DFT results

Sc₁₅TaAg₈Zn₈ (I4mm) was studied in BEEF-vdW, where its N(E) within ~0.4 eV of E_F equals 0.953 states/eV per atom.
The (100) surface of Zr₆PtPd (I4/mmm) (film thickness 9.3 Å) was studied in r2SCAN+D3(BJ)-ATM, where its work function φ equals 3.8 eV.
Within PBEsol, the (110) surface of Zr2Co3Si4 (Cmce) (7.2 Å film) is found to have a surface energy σ of 2.5 J m-2.
CsK2Au2 (Cmc21) was studied in PET-MAD-S 1.6 (machine-learned potential), where its formation enthalpy equals -0.3 eV/atom.